Relaxed structures from a DFT study of a neutral Al atom on Si's site in Br-covered Si(001)-2×1

They can include metastable forms and reference structures, such as a clean host or a free molecule. Learned potentials proposed many of the starting structures, and made any amorphous part.

A slab (AlBr16H32Si223, net moment 1 μB), relaxed in r2SCAN+rVV10 with the first 64 atoms held:
272
Lattice="15.3748 0 0 0 15.3748 0 0 0 32.5" pbc="T T F"
H 1.133 1.922 6
H 2.711 1.922 6
H 4.977 1.922 6
H 6.554 1.922 6
H 8.82 1.922 6
H 10.398 1.922 6
H 12.664 1.922 6
H 14.242 1.922 6
H 1.133 5.766 6
H 2.711 5.766 6
H 4.977 5.766 6
H 6.554 5.766 6
H 8.82 5.766 6
H 10.398 5.766 6
H 12.664 5.766 6
H 14.242 5.766 6
H 1.133 9.609 6
H 2.711 9.609 6
H 4.977 9.609 6
H 6.554 9.609 6
H 8.82 9.609 6
H 10.398 9.609 6
H 12.664 9.609 6
H 14.242 9.609 6
H 1.133 13.453 6
H 2.711 13.453 6
H 4.977 13.453 6
H 6.554 13.453 6
H 8.82 13.453 6
H 10.398 13.453 6
H 12.664 13.453 6
H 14.242 13.453 6
Si 0 1.922 6.968
Si 3.844 1.922 6.968
Si 7.687 1.922 6.968
Si 11.531 1.922 6.968
Si 0 5.766 6.968
Si 3.844 5.766 6.968
Si 7.687 5.766 6.968
Si 11.531 5.766 6.968
Si 0 9.609 6.968
Si 3.844 9.609 6.968
Si 7.687 9.609 6.968
Si 11.531 9.609 6.968
Si 0 13.453 6.968
Si 3.844 13.453 6.968
Si 7.687 13.453 6.968
Si 11.531 13.453 6.968
Si 0 0 8.327
Si 3.844 0 8.327
Si 7.687 0 8.327
Si 11.531 0 8.327
Si 0 3.844 8.327
Si 3.844 3.844 8.327
Si 7.687 3.844 8.327
Si 11.531 3.844 8.327
Si 0 7.687 8.327
Si 3.844 7.687 8.327
Si 7.687 7.687 8.327
Si 11.531 7.687 8.327
Si 0 11.531 8.327
Si 3.844 11.531 8.327
Si 7.687 11.531 8.327
Si 11.531 11.531 8.327
Si 1.922 0 9.682
Si 5.766 0 9.687
Si 9.609 0 9.681
Si 13.453 0 9.687
Si 1.922 3.843 9.682
Si 5.766 3.844 9.687
Si 9.609 3.844 9.681
Si 13.453 3.844 9.687
Si 1.922 7.687 9.682
Si 5.766 7.687 9.687
Si 9.609 7.687 9.681
Si 13.453 7.688 9.687
Si 1.922 11.531 9.682
Si 5.766 11.531 9.687
Si 9.609 11.531 9.681
Si 13.453 11.531 9.687
Si 1.922 1.921 11.038
Si 5.766 1.922 11.048
Si 9.609 1.922 11.037
Si 13.453 1.922 11.047
Si 1.922 5.765 11.038
Si 5.766 5.765 11.048
Si 9.609 5.766 11.037
Si 13.453 5.766 11.048
Si 1.922 9.609 11.038
Si 5.766 9.609 11.048
Si 9.609 9.609 11.037
Si 13.453 9.609 11.048
Si 1.921 13.453 11.038
Si 5.766 13.453 11.048
Si 9.609 13.453 11.037
Si 13.453 13.453 11.047
Si 0.005 1.922 12.402
Si 3.838 1.922 12.401
Si 7.695 1.922 12.401
Si 11.525 1.923 12.401
Si 0.006 5.766 12.401
Si 3.838 5.766 12.401
Si 7.694 5.765 12.401
Si 11.525 5.766 12.401
Si 0.006 9.609 12.401
Si 3.837 9.61 12.401
Si 7.694 9.609 12.401
Si 11.525 9.61 12.401
Si 0.005 13.453 12.402
Si 3.838 13.453 12.401
Si 7.694 13.453 12.401
Si 11.525 13.453 12.4
Si 0.007 0 13.761
Si 3.835 0 13.76
Si 7.699 0 13.761
Si 11.522 0.001 13.758
Si 0.008 3.844 13.76
Si 3.834 3.844 13.76
Si 7.698 3.843 13.761
Si 11.522 3.844 13.76
Si 0.009 7.687 13.76
Si 3.834 7.688 13.76
Si 7.698 7.687 13.761
Si 11.522 7.688 13.76
Si 0.009 11.531 13.761
Si 3.834 11.532 13.76
Si 7.698 11.531 13.76
Si 11.522 11.532 13.76
Si 1.922 0 15.136
Si 5.768 0 15.099
Si 9.612 0.001 15.139
Si 13.45 0.001 15.101
Si 1.921 3.844 15.139
Si 5.766 3.844 15.098
Si 9.61 3.845 15.14
Si 13.452 3.845 15.1
Si 1.921 7.688 15.139
Si 5.766 7.688 15.098
Si 9.611 7.688 15.14
Si 13.452 7.688 15.099
Si 1.921 11.532 15.139
Si 5.766 11.531 15.097
Si 9.61 11.531 15.14
Si 13.451 11.531 15.1
Si 5.766 5.766 16.449
Si 5.766 9.61 16.448
Si 1.92 1.92 16.504
Si 5.767 1.923 16.45
Si 9.613 1.922 16.508
Si 13.45 1.923 16.451
Si 1.92 5.766 16.506
Si 9.612 5.766 16.509
Si 13.451 5.767 16.45
Si 1.92 9.61 16.506
Si 9.612 9.609 16.509
Si 13.452 9.609 16.45
Si 1.92 13.455 16.504
Si 5.768 13.452 16.45
Si 9.614 13.453 16.508
Si 13.451 13.453 16.451
Si 3.872 1.921 17.832
Si 7.662 1.923 17.836
Si 11.561 1.927 17.844
Si 15.343 1.921 17.835
Si 3.873 5.767 17.833
Si 7.658 5.768 17.835
Si 11.563 5.768 17.842
Si 15.343 5.767 17.837
Si 3.873 9.61 17.833
Si 7.658 9.609 17.835
Si 11.562 9.607 17.842
Si 15.343 9.61 17.837
Si 11.561 13.449 17.844
Si 3.873 13.455 17.833
Si 7.662 13.453 17.836
Si 15.344 13.457 17.835
Si 3.887 0.001 19.194
Si 7.644 0.001 19.197
Si 11.578 0 19.198
Si 15.328 0.002 19.198
Si 3.884 3.843 19.19
Si 7.652 3.846 19.197
Si 11.576 3.85 19.207
Si 15.328 3.842 19.192
Si 3.887 7.688 19.194
Si 7.645 7.688 19.198
Si 11.576 7.687 19.206
Si 15.327 7.689 19.196
Si 3.885 11.533 19.191
Si 7.652 11.529 19.197
Si 11.577 11.525 19.207
Si 15.329 11.536 19.191
Si 1.921 0.001 20.461
Si 9.611 0.001 20.461
Si 1.918 3.845 20.458
Si 9.61 3.863 20.477
Si 1.92 7.689 20.458
Si 9.607 7.686 20.47
Si 1.918 11.532 20.458
Si 9.611 11.512 20.477
Si 5.765 0.002 20.642
Si 5.766 3.839 20.627
Si 13.46 3.848 20.649
Si 5.764 7.689 20.638
Si 5.767 11.539 20.627
Si 13.461 11.531 20.648
Si 13.452 0.002 20.651
Si 13.457 7.689 20.653
Si 1.921 1.924 21.787
Si 9.612 1.928 21.788
Si 1.916 5.766 21.785
Si 9.597 5.784 21.828
Si 1.917 9.611 21.786
Si 9.603 9.588 21.827
Si 9.613 13.448 21.788
Si 1.921 13.453 21.787
Si 5.762 1.926 22.037
Si 13.451 1.926 22.042
Si 5.772 5.755 22.025
Si 13.459 5.766 22.046
Si 5.774 9.621 22.026
Si 13.462 9.614 22.045
Si 5.762 13.452 22.037
Si 13.451 13.453 22.042
Si 0.097 1.924 23.278
Si 3.745 1.926 23.279
Si 7.782 1.926 23.267
Si 11.432 1.933 23.287
Si 0.102 5.777 23.293
Si 3.755 5.755 23.25
Si 7.755 5.797 23.292
Si 11.45 5.797 23.293
Si 0.104 9.6 23.293
Si 3.756 9.623 23.251
Si 7.76 9.588 23.288
Si 11.454 9.585 23.293
Si 11.433 13.447 23.287
Si 0.097 13.453 23.278
Si 3.745 13.452 23.279
Si 7.783 13.452 23.266
Si 3.183 7.689 24.449
Si 0.716 0.001 24.487
Si 3.129 0.002 24.486
Si 8.409 0.002 24.492
Si 10.819 0.003 24.491
Si 0.713 3.846 24.487
Si 3.126 3.851 24.487
Si 8.404 3.861 24.485
Si 10.818 3.867 24.49
Si 0.773 7.688 24.509
Si 0.714 11.531 24.488
Si 3.127 11.527 24.488
Si 8.406 11.519 24.487
Si 10.819 11.514 24.49
Si 10.917 7.693 24.579
Al 8.442 7.686 24.807
Br 4.046 7.688 26.491
Br 12.02 7.689 26.519
Br 3.864 0.002 26.581
Br 7.668 0.003 26.581
Br 11.551 0 26.587
Br 15.362 0.001 26.584
Br 7.656 3.825 26.571
Br 15.33 3.845 26.574
Br 3.847 3.857 26.586
Br 11.511 3.855 26.599
Br 3.848 11.521 26.587
Br 11.513 11.521 26.599
Br 15.331 11.531 26.575
Br 7.655 11.558 26.572
Br 0.248 7.688 26.665
Br 7.769 7.697 26.97

A slab (AlBr16H32Si223, net moment 1 μB), relaxed in r2SCAN+rVV10 with the first 64 atoms held:
272
Lattice="15.3748 0 0 0 15.3748 0 0 0 32.5" pbc="T T F"
H 1.133 1.922 6
H 2.711 1.922 6
H 4.977 1.922 6
H 6.554 1.922 6
H 8.82 1.922 6
H 10.398 1.922 6
H 12.664 1.922 6
H 14.242 1.922 6
H 1.133 5.766 6
H 2.711 5.766 6
H 4.977 5.766 6
H 6.554 5.766 6
H 8.82 5.766 6
H 10.398 5.766 6
H 12.664 5.766 6
H 14.242 5.766 6
H 1.133 9.609 6
H 2.711 9.609 6
H 4.977 9.609 6
H 6.554 9.609 6
H 8.82 9.609 6
H 10.398 9.609 6
H 12.664 9.609 6
H 14.242 9.609 6
H 1.133 13.453 6
H 2.711 13.453 6
H 4.977 13.453 6
H 6.554 13.453 6
H 8.82 13.453 6
H 10.398 13.453 6
H 12.664 13.453 6
H 14.242 13.453 6
Si 0 1.922 6.968
Si 3.844 1.922 6.968
Si 7.687 1.922 6.968
Si 11.531 1.922 6.968
Si 0 5.766 6.968
Si 3.844 5.766 6.968
Si 7.687 5.766 6.968
Si 11.531 5.766 6.968
Si 0 9.609 6.968
Si 3.844 9.609 6.968
Si 7.687 9.609 6.968
Si 11.531 9.609 6.968
Si 0 13.453 6.968
Si 3.844 13.453 6.968
Si 7.687 13.453 6.968
Si 11.531 13.453 6.968
Si 0 0 8.327
Si 3.844 0 8.327
Si 7.687 0 8.327
Si 11.531 0 8.327
Si 0 3.844 8.327
Si 3.844 3.844 8.327
Si 7.687 3.844 8.327
Si 11.531 3.844 8.327
Si 0 7.687 8.327
Si 3.844 7.687 8.327
Si 7.687 7.687 8.327
Si 11.531 7.687 8.327
Si 0 11.531 8.327
Si 3.844 11.531 8.327
Si 7.687 11.531 8.327
Si 11.531 11.531 8.327
Si 1.922 0 9.681
Si 5.766 0 9.687
Si 9.609 0 9.681
Si 13.453 0.001 9.687
Si 1.922 3.843 9.682
Si 5.766 3.844 9.688
Si 9.609 3.844 9.681
Si 13.453 3.844 9.687
Si 1.922 7.688 9.682
Si 5.766 7.687 9.688
Si 9.609 7.688 9.681
Si 13.453 7.688 9.687
Si 1.922 11.531 9.681
Si 5.766 11.531 9.687
Si 9.609 11.531 9.681
Si 13.453 11.531 9.687
Si 1.922 1.921 11.038
Si 5.766 1.922 11.048
Si 9.609 1.922 11.037
Si 13.453 1.922 11.048
Si 1.922 5.766 11.037
Si 5.766 5.765 11.048
Si 9.609 5.766 11.037
Si 13.453 5.766 11.048
Si 1.922 9.61 11.038
Si 5.766 9.609 11.048
Si 9.609 9.609 11.037
Si 13.453 9.61 11.048
Si 1.923 13.453 11.036
Si 5.766 13.453 11.048
Si 9.608 13.453 11.036
Si 13.452 13.453 11.046
Si 0.006 1.921 12.402
Si 3.838 1.922 12.402
Si 7.694 1.922 12.403
Si 11.524 1.923 12.401
Si 0.006 5.766 12.401
Si 3.838 5.766 12.402
Si 7.694 5.765 12.402
Si 11.524 5.766 12.401
Si 0.007 9.61 12.402
Si 3.838 9.61 12.402
Si 7.694 9.609 12.402
Si 11.524 9.61 12.401
Si 0.006 13.453 12.397
Si 3.839 13.453 12.402
Si 7.694 13.453 12.402
Si 11.523 13.454 12.399
Si 3.836 0 13.761
Si 7.698 -0.001 13.762
Si 11.52 0 13.759
Si 0.009 3.844 13.759
Si 3.834 3.844 13.761
Si 7.698 3.843 13.762
Si 11.521 3.844 13.76
Si 0.01 7.687 13.76
Si 3.834 7.688 13.761
Si 7.698 7.687 13.761
Si 11.521 7.688 13.76
Si 0.01 11.534 13.758
Si 3.836 11.532 13.761
Si 7.698 11.531 13.761
Si 11.52 11.532 13.759
Si 0.01 15.371 13.758
Si 5.767 0 15.101
Si 9.61 0.001 15.141
Si 1.921 3.844 15.139
Si 5.766 3.845 15.1
Si 9.61 3.845 15.141
Si 13.452 3.844 15.097
Si 1.921 7.688 15.139
Si 5.766 7.687 15.1
Si 9.61 7.687 15.141
Si 13.452 7.688 15.097
Si 1.922 11.535 15.138
Si 5.768 11.531 15.101
Si 9.61 11.531 15.142
Si 13.452 11.535 15.095
Si 1.922 15.372 15.138
Si 13.452 15.371 15.094
Si 13.453 1.918 16.441
Si 13.451 5.766 16.448
Si 13.452 9.614 16.442
Si 1.918 1.919 16.502
Si 5.767 1.923 16.451
Si 9.611 1.923 16.509
Si 1.92 5.766 16.507
Si 5.767 5.766 16.452
Si 9.611 5.766 16.51
Si 1.918 9.614 16.502
Si 5.767 9.608 16.452
Si 9.611 9.609 16.509
Si 1.927 13.454 16.51
Si 5.769 13.453 16.454
Si 9.612 13.453 16.51
Si 13.451 13.453 16.45
Si 3.869 1.92 17.83
Si 7.659 1.928 17.84
Si 11.568 1.921 17.832
Si 15.34 1.921 17.832
Si 3.873 5.767 17.836
Si 7.658 5.766 17.84
Si 11.563 5.766 17.841
Si 15.341 5.767 17.835
Si 3.869 9.614 17.83
Si 7.659 9.604 17.841
Si 11.566 9.609 17.834
Si 15.34 9.613 17.832
Si 3.88 13.454 17.846
Si 7.662 13.453 17.842
Si 11.561 13.453 17.845
Si 15.345 13.454 17.833
Si 3.894 0.006 19.201
Si 7.649 0.004 19.199
Si 11.579 0.005 19.199
Si 15.332 0 19.192
Si 3.882 3.838 19.188
Si 7.647 3.847 19.206
Si 11.58 3.838 19.193
Si 15.322 3.842 19.191
Si 3.881 7.696 19.188
Si 7.646 7.683 19.207
Si 11.577 7.692 19.197
Si 15.321 7.693 19.19
Si 3.894 11.526 19.202
Si 7.649 11.527 19.2
Si 11.578 11.526 19.201
Si 15.332 11.534 19.192
Si 1.922 0.002 20.46
Si 9.613 0.011 20.469
Si 1.911 3.844 20.452
Si 9.623 3.857 20.461
Si 1.91 7.691 20.452
Si 9.619 7.67 20.467
Si 1.922 11.532 20.46
Si 9.611 11.517 20.472
Si 13.459 0.001 20.645
Si 5.753 3.853 20.633
Si 5.752 7.683 20.633
Si 13.459 11.532 20.645
Si 5.776 0.012 20.65
Si 13.453 3.85 20.651
Si 13.453 7.685 20.65
Si 5.776 11.523 20.652
Si 1.921 1.925 21.784
Si 9.616 1.94 21.799
Si 1.869 5.768 21.775
Si 9.608 5.759 21.806
Si 1.92 9.609 21.785
Si 9.613 9.588 21.804
Si 1.926 13.454 21.787
Si 9.618 13.453 21.782
Si 5.779 1.94 22.048
Si 13.466 1.924 22.037
Si 5.708 5.767 22.02
Si 13.463 9.611 22.039
Si 5.763 13.455 22.036
Si 13.457 13.455 22.038
Si 13.451 5.769 22.058
Si 5.781 9.595 22.051
Si 3.701 5.768 23.217
Si 0.103 1.928 23.286
Si 3.751 1.924 23.266
Si 7.799 1.948 23.3
Si 11.452 1.925 23.279
Si 0.084 5.768 23.303
Si 11.434 5.769 23.278
Si 0.102 9.606 23.287
Si 3.751 9.612 23.266
Si 7.799 9.589 23.309
Si 11.45 9.609 23.281
Si 0.101 13.454 23.276
Si 3.749 13.455 23.282
Si 7.787 13.458 23.257
Si 11.439 13.454 23.281
Al 7.722 5.777 23.357
Si 0.717 0.001 24.486
Si 3.13 0.007 24.486
Si 10.826 0.005 24.493
Si 0.737 3.845 24.503
Si 10.884 3.842 24.522
Si 3.145 3.855 24.458
Si 0.738 7.69 24.505
Si 3.146 7.681 24.459
Si 10.872 7.697 24.525
Si 0.716 11.533 24.487
Si 3.129 11.528 24.487
Si 8.414 11.543 24.488
Si 10.823 11.53 24.494
Si 8.418 15.373 24.487
Si 8.491 3.797 24.636
Si 8.477 7.736 24.654
Br 3.989 3.865 26.514
Br 3.994 7.67 26.513
Br 3.853 0.011 26.587
Br 11.538 0 26.596
Br 0.095 3.838 26.629
Br 11.742 3.84 26.57
Br 0.099 7.696 26.632
Br 11.746 7.685 26.567
Br 3.851 11.522 26.587
Br 11.535 11.527 26.597
Br 15.346 11.536 26.579
Br 7.657 11.582 26.573
Br 7.66 15.35 26.572
Br 15.348 15.373 26.579
Br 7.862 3.714 26.767
Br 7.873 7.852 26.791

A slab (AlBr16H32Si223, net moment 1 μB), relaxed in r2SCAN+rVV10 with the first 64 atoms held:
272
Lattice="15.3748 0 0 0 15.3748 0 0 0 32.5" pbc="T T F"
H 1.133 1.922 6
H 2.711 1.922 6
H 4.977 1.922 6
H 6.554 1.922 6
H 8.82 1.922 6
H 10.398 1.922 6
H 12.664 1.922 6
H 14.242 1.922 6
H 1.133 5.766 6
H 2.711 5.766 6
H 4.977 5.766 6
H 6.554 5.766 6
H 8.82 5.766 6
H 10.398 5.766 6
H 12.664 5.766 6
H 14.242 5.766 6
H 1.133 9.609 6
H 2.711 9.609 6
H 4.977 9.609 6
H 6.554 9.609 6
H 8.82 9.609 6
H 10.398 9.609 6
H 12.664 9.609 6
H 14.242 9.609 6
H 1.133 13.453 6
H 2.711 13.453 6
H 4.977 13.453 6
H 6.554 13.453 6
H 8.82 13.453 6
H 10.398 13.453 6
H 12.664 13.453 6
H 14.242 13.453 6
Si 0 1.922 6.968
Si 3.844 1.922 6.968
Si 7.687 1.922 6.968
Si 11.531 1.922 6.968
Si 0 5.766 6.968
Si 3.844 5.766 6.968
Si 7.687 5.766 6.968
Si 11.531 5.766 6.968
Si 0 9.609 6.968
Si 3.844 9.609 6.968
Si 7.687 9.609 6.968
Si 11.531 9.609 6.968
Si 0 13.453 6.968
Si 3.844 13.453 6.968
Si 7.687 13.453 6.968
Si 11.531 13.453 6.968
Si 0 0 8.327
Si 3.844 0 8.327
Si 7.687 0 8.327
Si 11.531 0 8.327
Si 0 3.844 8.327
Si 3.844 3.844 8.327
Si 7.687 3.844 8.327
Si 11.531 3.844 8.327
Si 0 7.687 8.327
Si 3.844 7.687 8.327
Si 7.687 7.687 8.327
Si 11.531 7.687 8.327
Si 0 11.531 8.327
Si 3.844 11.531 8.327
Si 7.687 11.531 8.327
Si 11.531 11.531 8.327
Si 1.922 0 9.682
Si 5.766 0 9.687
Si 9.609 0 9.682
Si 13.453 0.001 9.686
Si 1.922 3.844 9.682
Si 5.766 3.844 9.687
Si 9.609 3.844 9.682
Si 13.453 3.844 9.687
Si 1.922 7.687 9.682
Si 5.765 7.687 9.687
Si 9.609 7.688 9.682
Si 13.453 7.687 9.687
Si 1.922 11.531 9.682
Si 5.765 11.531 9.687
Si 9.609 11.531 9.682
Si 13.453 11.53 9.686
Si 1.922 1.922 11.038
Si 5.766 1.922 11.048
Si 9.61 1.922 11.038
Si 13.453 1.922 11.048
Si 1.922 5.766 11.038
Si 5.766 5.766 11.048
Si 9.61 5.766 11.038
Si 13.453 5.766 11.047
Si 1.922 9.61 11.038
Si 5.766 9.609 11.048
Si 9.609 9.609 11.038
Si 13.453 9.609 11.048
Si 1.921 13.453 11.037
Si 5.766 13.453 11.047
Si 9.61 13.453 11.037
Si 13.453 13.453 11.043
Si 0.006 1.922 12.402
Si 3.838 1.922 12.402
Si 7.693 1.922 12.402
Si 11.526 1.922 12.402
Si 0.005 5.765 12.4
Si 3.838 5.766 12.401
Si 7.694 5.765 12.401
Si 11.526 5.766 12.4
Si 0.006 9.609 12.402
Si 3.838 9.609 12.402
Si 7.693 9.609 12.402
Si 11.525 9.609 12.402
Si 0.003 13.453 12.397
Si 3.838 13.453 12.401
Si 7.693 13.453 12.401
Si 11.528 13.453 12.397
Si 3.834 0 13.761
Si 7.697 -0.001 13.761
Si 0.008 3.844 13.76
Si 3.833 3.844 13.761
Si 7.698 3.843 13.761
Si 11.523 3.844 13.76
Si 0.008 7.687 13.76
Si 3.833 7.688 13.761
Si 7.698 7.687 13.761
Si 11.523 7.687 13.76
Si 0.006 11.534 13.757
Si 3.834 11.532 13.761
Si 7.697 11.531 13.761
Si 11.525 11.533 13.758
Si 0.006 15.373 13.758
Si 11.525 15.372 13.757
Si 5.766 -0.001 15.101
Si 13.453 0.001 15.101
Si 1.92 3.845 15.138
Si 5.766 3.845 15.099
Si 9.612 3.844 15.138
Si 13.453 3.845 15.101
Si 1.919 7.687 15.138
Si 5.765 7.686 15.099
Si 9.611 7.686 15.138
Si 13.453 7.686 15.101
Si 1.918 11.536 15.134
Si 5.765 11.531 15.101
Si 9.612 11.534 15.134
Si 13.453 11.53 15.101
Si 1.919 15.371 15.134
Si 9.613 15.37 15.134
Si 1.913 1.918 16.498
Si 5.766 1.924 16.453
Si 9.618 1.916 16.497
Si 13.453 1.924 16.452
Si 1.921 5.766 16.508
Si 5.765 5.765 16.454
Si 9.61 5.764 16.508
Si 13.453 5.765 16.453
Si 1.913 9.615 16.497
Si 5.765 9.607 16.453
Si 9.617 9.613 16.498
Si 13.453 9.607 16.452
Si 1.923 13.454 16.508
Si 5.765 13.453 16.458
Si 9.608 13.452 16.508
Si 13.453 13.453 16.451
Si 3.862 1.919 17.824
Si 7.671 1.915 17.823
Si 11.562 1.924 17.84
Si 15.344 1.926 17.84
Si 3.871 5.767 17.837
Si 7.66 5.764 17.837
Si 11.561 5.764 17.841
Si 15.344 5.767 17.841
Si 3.86 9.615 17.822
Si 7.669 9.612 17.824
Si 11.561 9.604 17.84
Si 15.344 9.607 17.84
Si 3.873 13.454 17.845
Si 7.658 13.451 17.845
Si 11.56 13.451 17.837
Si 15.346 13.454 17.837
Si 3.887 0.008 19.205
Si 7.644 0.006 19.204
Si 11.574 -0.001 19.195
Si 15.332 0.002 19.195
Si 3.882 3.835 19.192
Si 7.649 3.83 19.19
Si 11.572 3.844 19.205
Si 15.334 3.847 19.205
Si 3.882 7.701 19.19
Si 7.649 7.696 19.191
Si 11.571 7.683 19.205
Si 15.334 7.686 19.205
Si 3.887 11.525 19.204
Si 7.644 11.522 19.205
Si 11.574 11.529 19.195
Si 15.332 11.532 19.195
Si 1.919 0.009 20.469
Si 9.612 0.004 20.468
Si 1.924 3.857 20.477
Si 9.608 3.852 20.476
Si 1.923 7.678 20.476
Si 9.607 7.673 20.477
Si 1.919 11.527 20.468
Si 9.612 11.522 20.469
Si 5.767 3.813 20.595
Si 13.453 3.846 20.649
Si 5.764 7.717 20.595
Si 13.453 7.685 20.649
Si 13.453 11.534 20.64
Si 13.453 15.371 20.64
Si 5.766 0.006 20.653
Si 5.765 11.524 20.653
Si 1.918 1.932 21.8
Si 9.614 1.927 21.8
Si 1.912 5.769 21.832
Si 9.618 5.762 21.832
Si 1.917 9.603 21.8
Si 9.612 9.598 21.8
Si 1.921 13.455 21.788
Si 9.61 13.45 21.788
Si 13.453 1.914 22.03
Si 13.453 5.765 22.048
Si 13.452 9.616 22.03
Si 5.765 13.453 22.045
Si 13.453 13.453 22.036
Si 5.766 1.937 22.055
Al 5.765 5.766 22.109
Si 5.764 9.594 22.054
Si 0.083 1.92 23.283
Si 3.74 1.946 23.293
Si 7.793 1.943 23.293
Si 11.449 1.918 23.282
Si 0.075 5.766 23.299
Si 11.456 5.764 23.299
Si 0.082 9.612 23.282
Si 3.738 9.588 23.293
Si 7.79 9.584 23.293
Si 11.447 9.61 23.283
Si 0.096 13.454 23.279
Si 3.745 13.454 23.277
Si 7.786 13.451 23.277
Si 11.435 13.451 23.278
Si 3.698 5.768 23.354
Si 7.832 5.762 23.354
Si 0.712 0 24.489
Si 3.125 0.007 24.487
Si 8.407 0.003 24.487
Si 0.667 3.834 24.517
Si 3.067 3.846 24.537
Si 8.467 3.842 24.538
Si 10.867 3.831 24.518
Si 0.664 7.699 24.518
Si 3.064 7.688 24.538
Si 8.464 7.685 24.537
Si 10.864 7.697 24.517
Si 0.71 11.532 24.489
Si 3.124 11.527 24.486
Si 8.405 11.523 24.486
Si 10.819 11.53 24.489
Si 10.821 15.373 24.489
Br 3.817 3.821 26.628
Br 7.716 3.82 26.629
Br 11.603 3.832 26.612
Br 15.306 3.837 26.612
Br 3.815 7.709 26.628
Br 7.713 7.709 26.628
Br 11.599 7.693 26.612
Br 15.302 7.698 26.612
Br 3.858 11.539 26.582
Br 7.672 11.538 26.582
Br 11.548 11.533 26.586
Br 15.356 11.537 26.586
Br 3.859 15.366 26.582
Br 7.673 15.366 26.582
Br 11.55 15.368 26.586
Br 15.358 15.373 26.587
